Calculated properties

| Compound | Space group | System | Functional | Isotropic HFCC for ¹³C [MHz] | Axial component b of the carbon-13 hyperfine tensor (A∥ = a + 2b) [MHz] | ∫(ρ↑ − ρ↓) dV over the atom's Voronoi cell [electrons] |
|---|---|---|---|---|---|---|
| 4H-CSi | - | complex formed by phosphorus substituting for silicon and fluorine substituting for carbon (P_{Si}–F_{C}), 4H polytype, charge +1, spin 1/2, on the hexagonal site of Si and the quasi-cubic site of C, about C1 symmetry, nucleus: C with 4 Si at 1.88 to 1.89 Å, 1.88 Å from the atom with the most spin | DD-PBE0 on HSE06 geometries | 7.41 | 3.28 | 0.036 |
| C | Fd-3m | substitutional oxygen atom (O_{C}), charge +1, spin 1/2, about C3v symmetry, nucleus: C with 4 C at 1.53 to 1.55 Å, 2.32 Å from the atom with the most spin, mean of 3 alike | DD-PBE0 on HSE06 geometries | 38.4 | 4.60 | 0.038 |